DFT results

LuScSi2O7 in C2, +0.8% biaxial strain in the (010) plane; PBEsol (remark: doubtful); mh* (harmonic average over directions) 2.646 m_0